Within r2SCAN, the metal atom (of those within 4 Å) whose 1s level changes most at interstitial H (charge +1) in a-In–Ga–Zn–O with cation ratio In:Ga:Zn = 4:1:1 (remark: such values missed their lab check; a learned potential made the glass; some sites aren't minima in HSE06; some sites include a lasting rearrangement of the glass) is found to have a size of the quadrupole coupling C_Q of ⁷¹Ga (mean over 4 sites where that is Ga) of 22.3 MHz, a size of the quadrupole coupling C_Q of ⁷¹Ga (lowest of 4 sites where that is Ga) of 17.5 MHz, a size of the quadrupole coupling C_Q of ⁷¹Ga (highest of 4 sites where that is Ga) of 27.5 MHz and a scatter (1σ) of the size of the quadrupole coupling C_Q of ⁷¹Ga (over 4 sites where that is Ga) of 4.3 MHz.
The nearest metal to an H on metal at an O vacancy holding one H (charge -1; with two electrons trapped on metals) in a-In-Ga-O (cation ratio In:Ga = 2:1) was studied in LAK on r²SCAN geometries (remark: such values missed their lab check; a learned potential made the glass; most sites may ionize in a larger cell; some sites aren't minima in HSE06; some sites include a lasting rearrangement of the glass; most sites are probably less stable than at charge +1), where its size of the quadrupole coupling C_Q of ⁷¹Ga (mean over 15 sites where that is Ga) equals 15.7 MHz, its size of the quadrupole coupling C_Q of ⁷¹Ga (lowest of 15 sites where that is Ga) equals 7.9 MHz, its size of the quadrupole coupling C_Q of ⁷¹Ga (highest of 15 sites where that is Ga) equals 34.7 MHz, its scatter (1σ) of the size of the quadrupole coupling C_Q of ⁷¹Ga (over 15 sites where that is Ga) equals 9.0 MHz, its size of the quadrupole coupling C_Q of ⁷¹Ga (mean over the 5 sites where it's bonded to 3 O and 1 H) equals 17.8 MHz and its size of the quadrupole coupling C_Q of ⁷¹Ga (mean over the 8 sites where it's bonded to 4 O and 1 H) equals 16.2 MHz.